DFT results

According to SevenNet-l3i5 (machine-learned potential), BaSrTiSnO6 (F-43m) has a formation enthalpy of -2.65 eV/atom.
According to PET-OMat-S (machine-learned potential), CoNiFe14N4 (I4/mmm) has a formation enthalpy of -0.06 eV/atom.
According to DFT-PBEsol, an In-on-Zr substitution in ZrNbO4 (P-4m2) (sublattice concentration 1/4) has a unit-cell parameter a of 3.550 Å, a unit-cell edge length c of 5.148 Å, an average nearest-neighbor distance at the 4-coordinate dopant site of 2.102 Å and a volume change per atom of 1.267 %.
At the AM05 level, rock-salt calcium sulfide (Fm-3m) shows a formation enthalpy of -2.11 eV/atom. In experiments on it, the formation enthalpy is -482 kJ/mol (cubic).
At the DFT-r2SCAN level, the (010) facet of WNb (Cmmm) (9.1 Å thin film) shows a vacuum work function of 4.67 eV.
At the DFT-PBE level, a (0001) film of Mn3Ir (about 8 Å thick, with Mg for the outermost Mn) shows an average nearest-neighbor distance of 2.464 Å, a thickness d from the bottommost to the topmost atom of 7.015 Å and a separation between a replacement atom and the closest atom in the rest of the thin film of 2.668 Å.
According to PW91, a P-on-O substitution in Zn2HfO4 (I4_1/amd) (sublattice concentration 1/16) (remark: doubtful: it includes the strain energy of another functional's geometry) has a substitutional energy of 5.41 eV.
At the PBE+D3(BJ) level, a sheet of 2H-LaBr2 (P63/mmc) (4 layers) shows an energy of cleavage of 0.26 J m⁻².
According to PBE+D3(BJ), a freestanding sheet of ZrSnS2Se2 (Pm) (2L) has an energy of cleavage of 0.37 J m⁻².
At the PET-OMat-S (machine-learned potential) level, Zn2AlCr3S8 (R-3m) shows a volume per atom of 18.1 Å³/atom.
At the HSE06@PBE level, the (110) surface of SnSiGe2 (I-42d) (8.2 Å film, hydrogen-capped) shows a calculated lowest direct bandgap of 1.726 eV.
According to DFT-PBE, a freestanding sheet of NbWTe3S (remark: doubtful) has a density of states N(E) averaged over approximately EF ± 0.4 eV of 0.532 states/eV per atom.
According to DFT-PBE, a Hg-on-In substitution in ordered In0.25Ga0.75As (Amm2) (sublattice concentration 1/4) has a substitutional energy of 1.19 eV.
At the DFT-PBEsol level, ordered Zr0.2Ti0.8N (C2/m) shows a density of states N(E) averaged over approximately EF ± 0.2 eV of 0.405 states/eV per atom.
At the rev-vdW-DF2 level, a neutral C interstitial in FeI3 (P-31m) (24-atom cell) shows a maximum host-atom displacement of 0.920 Å.
According to MS2, a neutral P vacancy in boron subphosphide (R-3m) (simulation box of 28 atoms) has a total spin magnetic moment of the cell of 1 Bohr magnetons and a maximum spin magnetic moment on a single atom of 0.310 Bohr magnetons.